Computed values

GaB4P4Sb (space group #82) | r2SCAN meta-GGA | ε(0): 11
ordered Ga0.5Al0.5P0.75Sb0.25 (space group #35) | DFT (PBEsol) | longitudinal wave velocity of the polycrystalline aggregate: 5.868 km s⁻¹ | aggregate shear-wave velocity VS: 3.334 km s⁻¹ | Debye temperature from elastic constants: 392.5 K
Fr2AgInCl6 (space group #225) | WC | effective mass of electrons: 0.26 m₀
PtCuAgZn (space group #99) | rSCAN | formation energy per atom: -0.2 eV per atom
SrHfNiAs2 (space group #119) | DFT (PBEsol) | min. optical phonon freq. at Γ (imag. as negative): 82.67 cm⁻¹
ordered Ba2Sb0.5P0.5 (space group #63) | rev-vdW-DF2 | frequency of the highest optical mode at Γ in the computed cell: 172.8 cm⁻¹
Zr2IrPtCu2Al2 (space group #115) | r2SCAN meta-GGA | near-Fermi-level density of states (DOS, window half-width ≈ 0.2 eV): 0.532 states/eV per atom
Hf4C2AsSe (space group #187) | r2SCAN+SOC | average volume per atom: 16 Å³ per atom